Computed values

HfO2/SiO2 on a Si(110) substrate, Si dangling bond (backed by three Si, a centre of the Pb family) near the interface, 0.7 Å into the Si from interface 1, the upper (110) face of Si against SiO2, total charge 0, reaction: Si• + H2 → Si-H + H | r²SCAN (remark: one path at one site in one model; a doubtful saddle; no saddle lies above both ends; the same calculation in HSE06 missed its lab check) | forward barrier: 1.04 eV
amorphous Si3N4 with 4.3 NH2 and 4.3 NH per nm², reaction Mo(MeCp)(CO)2(NO) → Mo(MeCp)(CO)(NO)* + CO (Mo(MeCp)(CO)2(NO) = dicarbonyl(methylcyclopentadienyl)(nitrosyl)molybdenum) at a full inhibitor layer of acetic acid (bound by AcOH + NH2* → C2H3O2* + NH3; 4.3 per nm²), 1.16 nm² cell, gas at 10 Pa | transition-state theory on ωB97M-V//r2SCAN+rVV10 (remark: not checked against measurements; an unconfirmed saddle; its edge-sharing tetrahedra may be unusually reactive; one patch of a glass that a learned potential made; the slab has a lower form; with estimated vibrations) | log10 of the net rate per site in s⁻¹, ignoring competing reactions (150 °C): -19.9 | log10 of the net rate per site in s⁻¹, ignoring competing reactions (250 °C): -16.4 | log10 of the net rate per site in s⁻¹, ignoring competing reactions (350 °C): -14.0
the gas-phase reaction W(iBu)Cl5 → WCl5 + iBu | ωB97M(2)//PBE0-D3(BJ) (remark: spin-orbit coupling is treated only roughly) | bond dissociation enthalpy at 298 K: 114.6 kJ/mol
CaMgSi2O6 (amorphous), reaction Ca-O + H2O → Ca-OH + H-O of one molecule with one Ca-O bond, at one 2.36 Å bond picked as typical, with the attacked Ca bonded to 6 O, and the leaving O to 1 Si, 1 Mg and 1 Ca at angles of 104° and 129° to the bond | r2SCAN+rVV10 (remark: this method missed its lab check on reaction energies; a learned potential made the glass; other bonds change too; the search is unsure in glasses with a metal; the attacked bond doesn't fully break) | free energy of reaction (each gas at 1 bar, 25 °C): 1.20 eV | free energy of reaction (each gas at 1 bar, 400 °C): 1.84 eV | free energy of reaction (each gas at 1 bar, 900 °C): 2.66 eV
elementary step SiIN(CH3)2* + * → SiN(CH3)2* + I* on tetragonal MoSi2(112) with Si termination | harmonic transition-state theory on rev-vdW-DF2 (remark: this method missed its lab check on barriers) | log10 of the forward rate constant in s⁻¹ (200 °C): 11.0 | log10 of the forward rate constant in s⁻¹ (300 °C): 11.2 | log10 of the forward rate constant in s⁻¹ (400 °C): 11.4 | log10 of the backward rate constant in s⁻¹ (300 °C, per site at unit coverages): 9.8
one C atom on free-standing monolayer h-BN with a divacancy, at the transition state for passing through | r2SCAN+rVV10 (remark: the top is a crossing of two spin states, not a saddle) | distance from the sheet's mid-plane: 0.12 Å | Bader charge of C: 0.95 e | magnetic moment in the PAW sphere of C: 0.70 μB | shortest distance from the guest C to the sheet's N: 1.37 Å | largest displacement of an atom of the sheet: 0.29 Å | deformation energy of the sheet: 0.33 eV
ZnInGaO4 (R3m), N on O's site, ordered model, (3 Ga + 1 Zn)-coordinated O site, charge -1 | HSE06 (partly with r2SCAN force constants) + T-matrix (remark: not checked against measurements; the defect's scattering is probably a little low; a weak resonance can come from the cell's size; the real, disordered material conducts heat much less well) | resonant phonon-scattering frequency: 2.5 THz
gaseous Ru(allyl)Br, name: (allyl)bromoruthenium | ωB97M-V//ωB97X-D3(BJ) (remark: a ground state's spin is unsure) | change in the cation's energy on relaxing from the neutral's geometry: -0.34 eV
alpha-quartz SiO2, fluorine interstitial paired with silicon-site arsenic, charge -1, spin 1/2, about C1 symmetry, nucleus: O with 1 Si at 1.60 Å and 1 As at 1.86 Å, 1.86 Å from the atom with the most spin | r2SCAN on HSE06 geometries (remark: this charge is never the stable one; in a test radical the isotropic part was over 25% off the all-electron value) | isotropic ¹⁷O hyperfine coupling a: -85.9 MHz | axial ¹⁷O hyperfine coupling b (A∥ = a + 2b): -22.0 MHz
gas-phase reaction BCl3(PH3) → BCl3 + PH3 | PBE0-D3(BJ) | B-P distance to the leaving ligand in the reactant: 1.991 Å | total Wiberg-Mayer bond order to the leaving ligand: 0.84 | relaxed force constant of the bond that breaks: 131 N/m | Bader charge on the leaving ligand in the reactant: 0.21 e | electronic dissociation energy to unrelaxed fragments: 148 kJ/mol
bare Si(100) p(2×2) surface with tilted dimers, Al atom (in AlCl2; bonded to 2 Cl, and to Si of the surface) of reacted AlMeCl2 (split into AlCl2 (on Si) and CH3 (on Si)), coverage 0.85 per nm² | r2SCAN ΔSCF on r2SCAN+rVV10 geometries (remark: not checked against measurements; other products may be lower) | core-level Al 2p3/2 binding-energy shift (relative to Al bonded to C and 2 Cl in gaseous AlMeCl2): -1.80 eV | initial-state part of the Al 2p3/2 shift (relative to Al bonded to C and 2 Cl in gaseous AlMeCl2): 0.77 eV | final-state (screening) part of the Al 2p3/2 shift (relative to Al bonded to C and 2 Cl in gaseous AlMeCl2): -2.57 eV
electron-impact fragmentation of MoOCl3 gas into the cation MoOCl2⁺ and the atomic anion Cl⁻ | ωB97M-V//ωB97X-D3(BJ) (remark: not checked against measurements) | thermochemical threshold energy at 0 K: 8.97 eV